Calculated properties

transition-state theory on r2SCAN+rVV10 gives the reaction Ru(tmm)(CO)3 → Ru(tmm)(CO)2* + CO* (Ru(tmm)(CO)3 = tricarbonyl(trimethylenemethane)ruthenium) at a full inhibitor layer of butanal (bound by butanal → C4H7O* + ½ H2; 6.1 per nm²) on clean Co(0001) (1.47 nm² supercell, gas pressure 10 Pa) (remark: not checked against measurements; from a constrained structure, not a true saddle; the inhibitors move aside, over an unknown barrier; with estimated vibrations) a log10 of the frequency factor for reaction of the adsorbed molecule in s⁻¹ at 250 °C of 12.5 and a log10(k/s⁻¹) from the adsorbed state at 250 °C of -48.4.
transition-state theory on r2SCAN+rVV10 gives the reaction F* + MoO2Cl2 → MoO2FCl2* (bound by one of its O in the place of that F) on HfO2 (amorphous, 6.7 surface F per nm²) (1.19 nm² supercell, gas pressure 10 Pa) (remark: this method missed its lab check on sticking probabilities; a lower path may exist; includes a rearrangement of the surface; one patch of a glass that a learned potential made; the slab has a lower form; with estimated vibrations) a log10 of the frequency factor for reaction of the adsorbed molecule in s⁻¹ at 250 °C of 12.9 and a log10(k/s⁻¹) from the adsorbed state at 250 °C of 1.9.
transition-state theory on r2SCAN+rVV10 gives the reaction [C4H9S]* + HfCl4 → Cl* + [C4H9S]HfCl3 at a full inhibitor layer of butanethiol (bound by BuSH → C4H9S* + ½ H2; 6.5 per nm²), less one molecule per cell, on bare NiAl(110) slab (0.92 nm² supercell, gas pressure 10 Pa) (remark: not checked against measurements; a structure isn't fully relaxed; from a constrained structure, not a true saddle; the reference layer relaxed to a lower form; the top may be a constrained point on the way into the layer; with estimated vibrations) a log10 of the frequency factor for reaction of the adsorbed molecule in s⁻¹ at 250 °C of 12.8 and a log10(k/s⁻¹) from the adsorbed state at 250 °C of -20.0.
transition-state theory on r2SCAN+rVV10 gives the reaction Hf(NMe2)4 → Hf(NMe2)3* + NMe2* (Hf(NMe2)4 = tetrakis(dimethylamido)hafnium) at a full inhibitor layer of (dimethylamino)trimethylsilane (bound by SiMe3(NMe2) → SiC3H9* + C2H6N*; 1.2 per nm²) on W(110), with half a layer of O in threefold hollows (2×1) (1.70 nm² cell, gas at 10 Pa) (remark: not checked against measurements; from a constrained structure, not a true saddle; the top is only an upper limit; the top may be a constrained point on the way into the layer; with estimated vibrations) a log10 of the frequency factor for reaction of the adsorbed molecule in s⁻¹ at 250 °C of 8.1.
transition-state theory on r2SCAN+rVV10 gives the reaction [C2H3O2]* + Ru(acac)2(CO)2 → [C2H3O2]Ru(acac)2(CO)* + CO (Ru(acac)2(CO)2 = bis(acetylacetonato)dicarbonylruthenium) at a full inhibitor layer of acetic acid (bound by AcOH + OH* → C2H3O2* + H2O; 0.7 per nm²) on methylated amorphous SiO2 with 2.8 Si-CH3/nm² and 1.4 OH/nm² (model of SiOCH) (1.45 nm² supercell, gas pressure 10 Pa) (remark: not checked against measurements; crowded by its periodic images; one patch of a glass that a learned potential made; the slab may have a lower form; with estimated vibrations) a log10 of the frequency factor for reaction of the adsorbed molecule in s⁻¹ at 250 °C of 11.7 and a log10(k/s⁻¹) from the adsorbed state at 250 °C of -16.0.
transition-state theory on r2SCAN+rVV10 gives the reaction Si-H* + SnCl4 → Si-SnCl3* + HCl on Si(100)-2×1:H, with a single H on every dimer atom (1.18 nm² supercell, gas pressure 10 Pa) (remark: this method missed its lab check on sticking probabilities; an approximate top, which may be no true saddle) a log10 of the frequency factor for reaction of the adsorbed molecule in s⁻¹ at 250 °C of 12.8 and a log10(k/s⁻¹) from the adsorbed state at 250 °C of 1.9.
transition-state theory on r2SCAN+rVV10 gives the reaction Mo(C6H6)2 → Mo(C6H6)* + C6H6 at a full inhibitor layer of acetylacetone (enol) (bound by Hacac + NH2* → C5H7O2* + NH3; 3.4 per nm²), less one molecule per cell, on amorphous Si3N4 surface with 4.3 NH2 nm⁻² and 4.3 NH nm⁻² (1.16 nm² supercell, gas pressure 10 Pa) (remark: not checked against measurements; an unconfirmed saddle; an upper limit; its edge-sharing tetrahedra may be unusually reactive; one patch of a glass that a learned potential made; the slab has a lower form; with estimated vibrations) a log10 of the frequency factor for reaction of the adsorbed molecule in s⁻¹ at 250 °C of 12.2 and a log10(k/s⁻¹) from the adsorbed state at 250 °C of -11.2.
transition-state theory on r2SCAN+rVV10 gives the reaction Ru(CO)3(chd·H)* + H2 → Ru(CO)2(chd·H)(H2)* + CO on amorphous TiO2 with 4.1 OH per nm², carrying the product of O-H* + Ru(chd)(CO)3 → O-Ru(CO)3(chd·H)* (1.46 nm² supercell, gas pressure 10 Pa) (remark: not checked against measurements; a lower path may exist; one patch of a glass that a learned potential made; the ligand could probably leave far faster unaided; with estimated vibrations) a log10 of the frequency factor for reaction of the adsorbed molecule in s⁻¹ at 250 °C of 12.2 and a log10(k/s⁻¹) from the adsorbed state at 250 °C of -2.3.
transition-state theory on r2SCAN+rVV10 gives the reaction [C4H9O3P]H* + MoO2Cl2 → [C4H9O3P]MoOCl2(OH)* at a full inhibitor layer of butylphosphonic acid (bound by BuPO3H2 → PC4H10O3* + H*; 2.8 per nm²) on OH-terminated wz-CoO(0001), 5.7 bridge-bonded OH per nm², a model for cobalt's native oxide (1.40 nm² supercell, gas pressure 10 Pa) (remark: not checked against measurements; with estimated vibrations) a log10 of the frequency factor for reaction of the adsorbed molecule in s⁻¹ at 400 °C of 13.2 and a log10(k/s⁻¹) from the adsorbed state at 400 °C of 12.2.
transition-state theory on r2SCAN+rVV10 gives the reaction [C5H7O2]* + MoF6 → F* + [C5H7O2]MoF5* at a full inhibitor layer of acetylacetone (enol) (bound by Hacac → C5H7O2* + ½ H2; 3.3 per nm²) on clean Mo(110) (1.54 nm² supercell, gas pressure 10 Pa) (remark: not checked against measurements; each molecule is taken to wait as the bound ion; the adsorbed precursor is ionized, so this holds only at about one per cell; with estimated vibrations) a log10 of the frequency factor for reaction of the adsorbed molecule in s⁻¹ at 400 °C of 12.3 and a log10(k/s⁻¹) from the adsorbed state at 400 °C of -8.0.
transition-state theory on r2SCAN+rVV10 predicts that the reaction ZnEt2 → ZnEt* + Et* (ZnEt2 = diethylzinc) at a full inhibitor layer of butanethiol (bound by BuSH → C4H9S* + ½ H2; 5.6 per nm²), less one molecule per cell, on bare TiN(100) slab (1.78 nm² supercell, gas pressure 10 Pa) (remark: not checked against measurements; from a constrained structure, not a true saddle; other bonds change too; the inhibitors move aside, over an unknown barrier; the reference layer relaxed to a lower form; the top may be a constrained point on the way into the layer; with estimated vibrations) has a log10 of the frequency factor for reaction of the adsorbed molecule in s⁻¹ at 250 °C of 13.3 and a log10(k/s⁻¹) from the adsorbed state at 250 °C of 4.6.
transition-state theory on r2SCAN+rVV10 gives the reaction [C6H3N3]H* + RuO4 → [C6H3N3]ORuO2(OH)* at a full inhibitor layer of benzotriazole (bound by benzotriazole → C6H4N3* + ½ H2; 4.7 per nm²) on clean Cu(111) (1.48 nm² supercell, gas pressure 10 Pa) (remark: not checked against measurements; from a constrained structure, not a true saddle; the adsorbed precursor is ionized, so this holds only at about one per cell; with estimated vibrations) a log10 of the frequency factor for reaction of the adsorbed molecule in s⁻¹ at 250 °C of 11.6.
transition-state theory on r2SCAN+rVV10 predicts that the reaction MoO2Cl2 → MoO2Cl* + Cl* (opening one of the surface's Si-Ge bonds) on Si0.5Ge0.5(100) terminated with OH on the Si atom and H on the Ge atom of every dimer, on alternate sides of the row (1.22 nm² supercell, gas pressure 10 Pa) (remark: this method missed its lab check on sticking probabilities; a lower, reacted state exists; one random arrangement of the alloy; other bonds change too; with estimated vibrations) has a log10 of the frequency factor for reaction of the adsorbed molecule in s⁻¹ at 250 °C of 12.7 and a log10(k/s⁻¹) from the adsorbed state at 250 °C of 5.8.
transition-state theory on r2SCAN+rVV10 gives the reaction SiH2(NEt2)2 → SiH(NEt2)2* + H* (SiH2(NEt2)2 = bis(diethylamino)silane) at a full inhibitor layer of butanethiol (bound by BuSH → C4H9S* + ½ H2; 5.7 per nm²) on clean Ru(0001) (1.57 nm² supercell, gas pressure 10 Pa) (remark: not checked against measurements; a surface atom is drawn up, over an unknown barrier; from a constrained structure, not a true saddle; the inhibitors move aside, over an unknown barrier; with estimated vibrations) a log10 of the frequency factor for reaction of the adsorbed molecule in s⁻¹ at 250 °C of 11.4 and a log10(k/s⁻¹) from the adsorbed state at 250 °C of -45.2.
transition-state theory on r2SCAN+rVV10 predicts that the reaction [C6H6N]* + HfCl4 → Cl* + [C6H6N]HfCl3 at a full inhibitor layer of aniline (bound by aniline → C6H6N* + H*; 2.7 per nm²), less one molecule per cell, on bare amorphous Al2O3 (1.11 nm² cell, gas at 10 Pa) (remark: not checked against measurements; from a constrained structure, not a true saddle; one patch of a glass that a learned potential made; the products lie above the transition state; with estimated vibrations) has a log10 of the frequency factor for reaction of the adsorbed molecule in s⁻¹ at 250 °C of 13.1 and a log10(k/s⁻¹) from the adsorbed state at 250 °C of -3.0.
transition-state theory on r2SCAN+rVV10 gives the reaction Hf(NMe2)4 → Hf(NMe2)3* + NMe2* (Hf(NMe2)4 = tetrakis(dimethylamido)hafnium) at a full inhibitor layer of aniline (bound by aniline → C6H6N* + H*; 2.7 per nm²), less one molecule per cell, on bare NiSi(010), in the setting Pnma, whose b is the shortest axis (1.13 nm² cell, gas at 10 Pa) (remark: not checked against measurements; an unconfirmed saddle; the slab has a lower form; with estimated vibrations) a log10 of the frequency factor for reaction of the adsorbed molecule in s⁻¹ at 250 °C of 8.2 and a log10(k/s⁻¹) from the adsorbed state at 250 °C of 0.5.